DFT results

crystal  symmetry  case  functional  remark  ²⁹Si isotropic hf coupling (A_xx + A_yy + A_zz)/3 [MHz]  anisotropic ²⁹Si hyperfine constant b (A∥ = a + 2b) [MHz]
beta-silicon nitride  -  palladium replacing silicon, charge -3, spin 1/2, about C1 symmetry, nucleus: Si with 4 N at 1.65 to 1.77 Å, 3.22 Å from the atom with the most spin  r2SCAN on HSE06 geometries  the isotropic part lacks core polarization  8.23  -1.24
diamond cubic silicon  Fd-3m  interstitial chromium atom paired with substitutional indium, charge 0, spin 5/2, about C3v symmetry, nucleus: Si with 4 Si at 2.32 to 2.42 Å and 1 Cr at 2.50 Å, 2.5 Å from the atom with the most spin, mean of 3 alike  HSE  the isotropic part lacks core polarization  8.82  0.61
4H-silicon carbide  P6₃mc  scandium replacing silicon paired with magnesium replacing silicon, 4H polytype, charge -1, spin 1, on the hexagonal site of Si and the quasi-cubic site of Si, about C1 symmetry, nucleus: Si with 4 C at 1.80 to 1.89 Å, 1.8 Å from the atom with the most spin  PBEsol on HSE06 geometries  the ground state is unsure; the isotropic part lacks core polarization  8.80  0.17
alpha-quartz silicon dioxide  P3₂21  hafnium replacing silicon paired with aluminum replacing silicon, charge 0, spin 1/2, about C1 symmetry, nucleus: Si with 4 O at 1.60 to 1.62 Å, 5.46 Å from the atom with the most spin  DD-PBE0 on HSE06 geometries  HSE06, which gave the structure, may spread the hole too far; the isotropic part lacks core polarization  0.44  -0.17